Within r2SCAN meta-GGA, Ge on W's site in amorphous W39Si23N38 (mean over sites) (remark: not checked against measurements; a learned potential made the glass; other atoms move most in some hops; some hops don't start from their lowest state; some hops end in hardly any well; sites were chosen for an easy hop of the host's atom) is found to have a migration barrier into a neighboring W vacancy of 0.67 eV.
Within PBEsol on r2SCAN geometries, B on W's site in amorphous WSi2 (mean over sites) (remark: not checked against measurements; a learned potential made the glass; sites were chosen for an easy hop of the host's atom) is found to have a migration barrier into a neighboring W vacancy of 1.06 eV.
Within PBEsol on r2SCAN geometries, Ge at an W site in a-W2C (mean across local environments, one per site) (remark: not checked against measurements; a learned potential made the glass; only 2 sites gave a value; sites were chosen for an easy hop of the host's atom) is found to have a migration barrier into a neighboring W vacancy of 0.53 eV.
Within RPBE on r2SCAN geometries, Pt at an W site in a-W50Si20N30 (mean across local environments, one per site) (remark: not checked against measurements; a learned potential made the glass; sites were chosen for an easy hop of the host's atom) is found to have a migration barrier into a neighboring W vacancy of 0.54 eV.